- tetragonal Co5 Sb5 V4 (I-4, #82), Mo(V) defect, 1 of 8 replaced: r2SCAN+rVV10 substitution energy 1.1 eV
- hexagonal ZrO, Pt(Zr) defect (3-fold site), 11.1% Pt doping: TASK density of states within about 0.4 eV of the Fermi energy 0.142 states/eV per atom